Relaxed structures from a DFT study of the etch step (*Ge)2(*GeF)GeF + H2O(g) → (*Ge)2GeF(OH) + *GeHF (H2O breaking the Ge-Ge dimer bond) on Ge(100)-(2×1), with one F on each dimer atom

They can include metastable forms, forms that only their symmetry keeps from distorting, and reference structures, such as a clean host or a free molecule. Many lattices were held, and may come from another functional. Learned potentials proposed many of the starting structures, and made any amorphous part.

A slab (8 F, 56 Ge, 18 H and 1 O atoms), relaxed in r2SCAN+rVV10 with the first 32 atoms held:
83
Lattice="11.3135 0 0 0 11.3135 0 0 0 25" pbc="T T F"
H 3.677 0.849 6.007
H 9.331 0.846 6
H 4.808 1.98 6.007
H 10.467 1.982 6
H 0.846 3.674 6
H 6.505 3.677 6.007
H 1.982 4.811 6
H 7.637 4.808 6.007
H 3.674 6.503 6
H 9.334 6.505 6.007
H 4.811 7.639 6
H 10.465 7.637 6.007
H 0.849 9.334 6.007
H 6.503 9.331 6
H 1.98 10.465 6.007
H 7.639 10.467 6
Ge 2.828 0 6.937
Ge 8.485 0 6.937
Ge 0 2.828 6.937
Ge 5.657 2.828 6.937
Ge 2.828 5.657 6.937
Ge 8.485 5.657 6.937
Ge 0 8.485 6.937
Ge 5.657 8.485 6.937
Ge 1.414 1.414 8.352
Ge 7.071 1.414 8.352
Ge 4.243 4.243 8.352
Ge 9.899 4.243 8.352
Ge 1.414 7.071 8.352
Ge 7.071 7.071 8.352
Ge 4.243 9.899 8.352
Ge 9.899 9.899 8.352
Ge 11.295 0.019 9.762
Ge 2.809 2.848 9.763
Ge 8.505 2.81 9.763
Ge 0.017 5.64 9.764
Ge 5.642 5.673 9.763
Ge 2.849 8.465 9.765
Ge 8.466 8.502 9.764
Ge 5.676 11.294 9.763
Ge 4.244 1.415 11.106
Ge 7.074 4.241 11.113
Ge 9.899 7.073 11.114
Ge 1.413 9.9 11.108
Ge 9.9 1.417 11.247
Ge 1.414 4.245 11.247
Ge 4.245 7.067 11.247
Ge 7.071 9.896 11.247
Ge 2.83 0.001 12.489
Ge 5.655 2.828 12.493
Ge 8.487 5.657 12.501
Ge 0.002 8.487 12.497
Ge 8.486 -0.001 12.694
Ge 11.31 2.836 12.702
Ge 2.829 5.656 12.7
Ge 5.662 8.477 12.705
Ge 1.473 1.37 14.023
Ge 7.012 1.451 14.028
Ge 4.305 4.2 14.031
Ge 9.844 4.297 14.047
Ge 7.13 7.016 14.049
Ge 1.356 7.114 14.032
Ge 4.187 9.946 14.027
Ge 9.956 9.861 14.031
Ge 5.129 0.514 15.266
Ge 3.356 2.314 15.263
Ge 7.947 3.342 15.253
Ge 6.182 5.134 15.294
Ge 10.793 6.18 15.294
Ge 9.027 7.968 15.258
Ge 2.301 9.004 15.262
Ge 0.528 10.804 15.26
F 5.583 0.069 16.889
F 2.921 2.735 16.896
F 8.411 2.906 16.891
F 5.579 5.557 16.874
F 0.066 5.763 16.881
F 8.572 8.404 16.898
F 2.737 8.592 16.898
F 0.076 11.261 16.881
O 8.473 5.65 17.084
H 8.668 4.888 17.648
H 8.275 6.389 17.674

A slab (8 F, 56 Ge, 18 H and 1 O atoms), relaxed in r2SCAN+rVV10 with the first 32 atoms held:
83
Lattice="11.3135 0 0 0 11.3135 0 0 0 25" pbc="T T F"
H 3.677 0.849 6.007
H 9.331 0.846 6
H 4.808 1.98 6.007
H 10.467 1.982 6
H 0.846 3.674 6
H 6.505 3.677 6.007
H 1.982 4.811 6
H 7.637 4.808 6.007
H 3.674 6.503 6
H 9.334 6.505 6.007
H 4.811 7.639 6
H 10.465 7.637 6.007
H 0.849 9.334 6.007
H 6.503 9.331 6
H 1.98 10.465 6.007
H 7.639 10.467 6
Ge 2.828 0 6.937
Ge 8.485 0 6.937
Ge 0 2.828 6.937
Ge 5.657 2.828 6.937
Ge 2.828 5.657 6.937
Ge 8.485 5.657 6.937
Ge 0 8.485 6.937
Ge 5.657 8.485 6.937
Ge 1.414 1.414 8.352
Ge 7.071 1.414 8.352
Ge 4.243 4.243 8.352
Ge 9.899 4.243 8.352
Ge 1.414 7.071 8.352
Ge 7.071 7.071 8.352
Ge 4.243 9.899 8.352
Ge 9.899 9.899 8.352
Ge 5.631 5.678 9.749
Ge 5.662 0.011 9.76
Ge 11.294 0.015 9.767
Ge 2.821 2.845 9.772
Ge 8.517 2.786 9.76
Ge 0.022 5.645 9.766
Ge 2.824 8.477 9.773
Ge 8.471 8.498 9.767
Ge 7.056 4.222 11.061
Ge 9.901 7.062 11.131
Ge 1.392 9.904 11.148
Ge 4.247 1.431 11.156
Ge 1.416 4.235 11.24
Ge 4.232 7.071 11.228
Ge 7.087 9.945 11.201
Ge 9.912 1.397 11.264
Ge 8.498 5.559 12.448
Ge 2.823 0.007 12.528
Ge 5.715 2.841 12.531
Ge 11.28 8.487 12.558
Ge 5.632 8.56 12.6
Ge 8.458 0.011 12.721
Ge 11.311 2.846 12.7
Ge 2.82 5.662 12.697
Ge 7.194 7.111 13.791
Ge 4.261 4.136 14.036
Ge 9.738 4.163 14.041
Ge 4.196 9.945 14.048
Ge 1.45 1.379 14.057
Ge 7.121 1.562 14.077
Ge 1.371 7.118 14.062
Ge 9.917 9.885 14.121
Ge 5.66 5.829 15.142
Ge 5.222 0.515 15.217
Ge 10.787 6.062 15.17
Ge 9.022 7.86 15.207
Ge 3.374 2.239 15.314
Ge 2.306 9.012 15.29
Ge 0.533 10.803 15.31
Ge 8.339 2.971 15.751
F 4.549 6.982 15.846
F 9.583 1.722 16.079
H 7.19 4.709 16.818
O 6.617 5.536 16.848
F 8.237 7.729 16.831
F 5.652 0.091 16.859
F 3.02 2.732 16.949
F 11.081 5.683 16.855
H 7.21 6.316 17.025
F 2.642 8.688 16.966
F 0.231 11.12 16.993

A slab (8 F, 56 Ge, 18 H and 1 O atoms), relaxed in r2SCAN+rVV10 with the first 32 atoms held:
83
Lattice="11.3135 0 0 0 11.3135 0 0 0 25" pbc="T T F"
H 3.677 0.849 6.007
H 9.331 0.846 6
H 4.808 1.98 6.007
H 10.467 1.982 6
H 0.846 3.674 6
H 6.505 3.677 6.007
H 1.982 4.811 6
H 7.637 4.808 6.007
H 3.674 6.503 6
H 9.334 6.505 6.007
H 4.811 7.639 6
H 10.465 7.637 6.007
H 0.849 9.334 6.007
H 6.503 9.331 6
H 1.98 10.465 6.007
H 7.639 10.467 6
Ge 2.828 0 6.937
Ge 8.485 0 6.937
Ge 0 2.828 6.937
Ge 5.657 2.828 6.937
Ge 2.828 5.657 6.937
Ge 8.485 5.657 6.937
Ge 0 8.485 6.937
Ge 5.657 8.485 6.937
Ge 1.414 1.414 8.352
Ge 7.071 1.414 8.352
Ge 4.243 4.243 8.352
Ge 9.899 4.243 8.352
Ge 1.414 7.071 8.352
Ge 7.071 7.071 8.352
Ge 4.243 9.899 8.352
Ge 9.899 9.899 8.352
Ge 11.295 0.018 9.771
Ge 2.823 2.842 9.768
Ge 8.515 2.798 9.763
Ge 0.008 5.641 9.758
Ge 5.634 5.679 9.759
Ge 2.843 8.47 9.765
Ge 8.472 8.491 9.767
Ge 5.672 11.307 9.756
Ge 4.263 1.423 11.135
Ge 7.074 4.24 11.089
Ge 9.891 7.05 11.136
Ge 1.415 9.9 11.122
Ge 1.401 4.237 11.215
Ge 4.239 7.077 11.244
Ge 7.079 9.917 11.211
Ge 9.903 1.412 11.265
Ge 2.839 0.007 12.506
Ge 5.693 2.859 12.518
Ge 8.451 5.624 12.517
Ge 11.308 8.475 12.505
Ge 0.007 2.848 12.697
Ge 2.792 5.655 12.661
Ge 5.657 8.53 12.655
Ge 8.467 11.307 12.699
Ge 1.462 1.365 14.028
Ge 7.016 1.469 14.046
Ge 4.234 4.18 13.981
Ge 9.837 4.292 14.042
Ge 1.367 7.116 14.041
Ge 7.128 7.087 13.974
Ge 4.194 9.947 14.043
Ge 9.951 9.854 14.029
F 9.915 1.397 15.213
Ge 5.131 0.529 15.276
Ge 3.342 2.302 15.269
Ge 5.75 5.567 15.264
Ge 10.783 6.178 15.266
Ge 9.012 7.969 15.256
Ge 2.3 9.011 15.269
Ge 0.52 10.797 15.262
Ge 8.637 2.672 15.414
O 6.828 4.441 16.172
F 4.883 6.459 16.485
F 5.59 0.164 16.92
H 8.59 2.72 16.934
F 2.944 2.78 16.899
F 11.137 5.723 16.915
F 8.519 8.335 16.891
F 2.706 8.605 16.912
F 0.193 11.132 16.938
H 6.894 4.663 17.111

A slab (8 F, 56 Ge, 18 H and 1 O atoms), relaxed in r2SCAN+rVV10 with the first 32 atoms held:
83
Lattice="11.3135 0 0 0 11.3135 0 0 0 25" pbc="T T F"
H 3.677 0.849 6.007
H 9.331 0.846 6
H 4.808 1.98 6.007
H 10.467 1.982 6
H 0.846 3.674 6
H 6.505 3.677 6.007
H 1.982 4.811 6
H 7.637 4.808 6.007
H 3.674 6.503 6
H 9.334 6.505 6.007
H 4.811 7.639 6
H 10.465 7.637 6.007
H 0.849 9.334 6.007
H 6.503 9.331 6
H 1.98 10.465 6.007
H 7.639 10.467 6
Ge 2.828 0 6.937
Ge 8.485 0 6.937
Ge 0 2.828 6.937
Ge 5.657 2.828 6.937
Ge 2.828 5.657 6.937
Ge 8.485 5.657 6.937
Ge 0 8.485 6.937
Ge 5.657 8.485 6.937
Ge 1.414 1.414 8.352
Ge 7.071 1.414 8.352
Ge 4.243 4.243 8.352
Ge 9.899 4.243 8.352
Ge 1.414 7.071 8.352
Ge 7.071 7.071 8.352
Ge 4.243 9.899 8.352
Ge 9.899 9.899 8.352
Ge 11.296 0.019 9.763
Ge 2.806 2.849 9.763
Ge 8.503 2.812 9.764
Ge 0.015 5.64 9.763
Ge 5.641 5.674 9.762
Ge 2.849 8.465 9.763
Ge 8.466 8.503 9.765
Ge 5.673 11.296 9.764
Ge 4.24 1.418 11.109
Ge 7.07 4.243 11.114
Ge 9.897 7.069 11.114
Ge 1.415 9.897 11.106
Ge 9.898 1.416 11.247
Ge 1.406 4.243 11.247
Ge 4.247 7.069 11.245
Ge 7.07 9.898 11.247
Ge 2.826 0.002 12.488
Ge 5.655 2.828 12.496
Ge 8.483 5.656 12.503
Ge 0 8.488 12.491
Ge 8.483 0.002 12.694
Ge 11.304 2.834 12.707
Ge 2.828 5.655 12.693
Ge 5.66 8.479 12.703
Ge 1.46 1.36 14.028
Ge 7.029 1.475 14.028
Ge 4.282 4.187 14.032
Ge 7.122 7.013 14.049
Ge 1.374 7.13 14.026
Ge 9.939 9.84 14.024
Ge 4.192 9.954 14.025
Ge 9.839 4.299 14.053
Ge 5.144 0.522 15.256
Ge 3.348 2.297 15.264
Ge 7.959 3.349 15.299
Ge 6.17 5.119 15.267
Ge 10.794 6.202 15.252
Ge 9.004 7.966 15.286
Ge 2.308 9.016 15.261
Ge 0.511 10.788 15.257
F 5.57 0.081 16.887
F 2.914 2.738 16.893
F 8.394 2.76 16.88
F 5.718 5.593 16.896
F 11.229 5.755 16.897
F 2.749 8.569 16.887
F 8.59 8.554 16.874
F 0.087 11.222 16.891
O 8.476 5.673 17.085
H 9.243 5.519 17.652
H 7.747 5.931 17.666

A slab (8 F, 56 Ge, 18 H and 1 O atoms), relaxed in r2SCAN+rVV10 with the first 32 atoms held:
83
Lattice="11.3135 0 0 0 11.3135 0 0 0 25" pbc="T T F"
H 3.677 0.849 6.007
H 9.331 0.846 6
H 4.808 1.98 6.007
H 10.467 1.982 6
H 0.846 3.674 6
H 6.505 3.677 6.007
H 1.982 4.811 6
H 7.637 4.808 6.007
H 3.674 6.503 6
H 9.334 6.505 6.007
H 4.811 7.639 6
H 10.465 7.637 6.007
H 0.849 9.334 6.007
H 6.503 9.331 6
H 1.98 10.465 6.007
H 7.639 10.467 6
Ge 2.828 0 6.937
Ge 8.485 0 6.937
Ge 0 2.828 6.937
Ge 5.657 2.828 6.937
Ge 2.828 5.657 6.937
Ge 8.485 5.657 6.937
Ge 0 8.485 6.937
Ge 5.657 8.485 6.937
Ge 1.414 1.414 8.352
Ge 7.071 1.414 8.352
Ge 4.243 4.243 8.352
Ge 9.899 4.243 8.352
Ge 1.414 7.071 8.352
Ge 7.071 7.071 8.352
Ge 4.243 9.899 8.352
Ge 9.899 9.899 8.352
Ge 11.294 0.019 9.773
Ge 2.822 2.841 9.769
Ge 8.516 2.797 9.765
Ge 0.008 5.64 9.756
Ge 5.632 5.682 9.76
Ge 2.839 8.472 9.765
Ge 8.475 8.491 9.77
Ge 5.672 11.308 9.756
Ge 4.266 1.424 11.136
Ge 7.076 4.242 11.086
Ge 9.897 7.052 11.137
Ge 1.412 9.899 11.125
Ge 1.394 4.233 11.213
Ge 4.236 7.08 11.241
Ge 7.082 9.92 11.212
Ge 9.904 1.413 11.269
Ge 2.837 0.011 12.503
Ge 5.695 2.861 12.515
Ge 8.462 5.62 12.515
Ge 11.311 8.477 12.512
Ge 0.005 2.847 12.706
Ge 2.784 5.657 12.655
Ge 5.658 8.532 12.65
Ge 8.469 11.308 12.704
Ge 1.466 1.368 14.037
Ge 7.022 1.475 14.047
Ge 4.229 4.184 13.97
Ge 1.371 7.121 14.049
Ge 7.14 7.095 13.965
Ge 9.958 9.855 14.039
Ge 4.194 9.951 14.036
Ge 9.838 4.292 14.053
F 9.912 1.396 15.224
Ge 5.763 5.563 15.235
Ge 5.136 0.529 15.267
Ge 3.35 2.31 15.269
Ge 10.79 6.173 15.274
Ge 9.017 7.971 15.269
Ge 2.31 9.014 15.276
Ge 0.528 10.797 15.273
Ge 8.633 2.675 15.424
O 6.884 4.446 16.109
F 4.915 6.407 16.502
F 5.614 0.145 16.902
H 8.589 2.717 16.944
F 2.973 2.81 16.897
F 11.166 5.689 16.909
F 8.503 8.35 16.894
F 2.73 8.599 16.912
F 0.198 11.126 16.95
H 6.795 4.525 17.07

A slab (8 F, 56 Ge, 18 H and 1 O atoms), relaxed in r2SCAN+rVV10 with the first 32 atoms held:
83
Lattice="11.3135 0 0 0 11.3135 0 0 0 25" pbc="T T F"
H 3.677 0.848 6.007
H 9.331 0.846 6
H 4.808 1.98 6.007
H 10.467 1.982 6
H 0.846 3.674 6
H 6.505 3.677 6.007
H 1.982 4.811 6
H 7.637 4.808 6.007
H 3.674 6.503 6
H 9.334 6.505 6.007
H 4.811 7.639 6
H 10.465 7.637 6.007
H 0.848 9.334 6.007
H 6.503 9.331 6
H 1.98 10.465 6.007
H 7.639 10.467 6
Ge 2.828 0 6.937
Ge 8.485 0 6.937
Ge 0 2.828 6.937
Ge 5.657 2.828 6.937
Ge 2.828 5.657 6.937
Ge 8.485 5.657 6.937
Ge 0 8.485 6.937
Ge 5.657 8.485 6.937
Ge 1.414 1.414 8.352
Ge 7.071 1.414 8.352
Ge 4.243 4.243 8.352
Ge 9.899 4.243 8.352
Ge 1.414 7.071 8.352
Ge 7.071 7.071 8.352
Ge 4.243 9.899 8.352
Ge 9.899 9.899 8.352
Ge 11.295 0.018 9.772
Ge 2.823 2.84 9.769
Ge 8.515 2.799 9.764
Ge 0.008 5.64 9.758
Ge 5.634 5.68 9.761
Ge 2.842 8.471 9.766
Ge 8.475 8.489 9.77
Ge 5.672 11.308 9.758
Ge 4.265 1.423 11.141
Ge 7.073 4.241 11.091
Ge 9.894 7.049 11.142
Ge 1.414 9.9 11.125
Ge 1.397 4.232 11.217
Ge 4.237 7.078 11.245
Ge 7.082 9.918 11.214
Ge 9.902 1.412 11.266
Ge 2.837 0.006 12.51
Ge 5.694 2.861 12.525
Ge 8.452 5.622 12.525
Ge 11.31 8.476 12.512
Ge 0.003 2.847 12.704
Ge 2.786 5.657 12.659
Ge 5.658 8.531 12.656
Ge 8.469 11.308 12.703
Ge 1.457 1.361 14.034
Ge 4.225 4.184 13.981
Ge 1.368 7.118 14.049
Ge 7.129 7.091 13.98
Ge 4.192 9.944 14.045
Ge 9.953 9.853 14.037
Ge 7.021 1.471 14.052
Ge 9.835 4.29 14.053
F 9.917 1.393 15.208
Ge 5.132 0.527 15.271
Ge 3.341 2.301 15.267
Ge 5.758 5.555 15.262
Ge 10.784 6.176 15.273
Ge 9.012 7.969 15.269
Ge 2.302 9.01 15.282
Ge 0.52 10.793 15.274
Ge 8.638 2.67 15.425
O 6.888 4.43 16.116
F 4.93 6.381 16.553
F 5.594 0.159 16.914
H 8.607 2.701 16.945
F 2.96 2.789 16.899
F 11.154 5.714 16.916
F 8.521 8.356 16.899
F 2.72 8.598 16.921
F 0.188 11.129 16.949
H 6.811 4.504 17.077
